DFT results

| crystal | case | method | remark | min. d(H···H) between adsorbate and surface [Å] | net charge of the adsorbed molecule by Bader charge analysis [e] |
|---|---|---|---|---|---|
| methylated a-SiO₂ slab modeling SiOCH, bearing 2.8 Si-CH₃ groups and 1.4 OH groups per nm² | bis(cyclopentadienyl)dimethylhafnium adsorbed, supercell area of 1.45 nm² | r2SCAN+rVV10 | one patch of a glass that a learned potential made; the slab may have a lower form | 1.82 | 0.02 |